DFT results

DyOs2 (space group P63/mmc), (10-11) surface, ending in Os over DyOs and, on the other side, ending in DyOs over Dy
functional: r2SCAN meta-GGA
averaged surface energy E_surf: 2.34 J/m^2
isotropic part of the mean tensile surface stress: 3.1 N/m